DFT results

Compound; Symmetry; Case; Theory; Remark; Formation enthalpy [eV]
rhombohedral NbWS4; R3m; neutral Nb-on-W antisite defect (site 1 of 2), 36-atom cell, from the pure elements; vdW-DF3-opt2; doubtful: it includes the strain energy of another functional's geometry; -0.82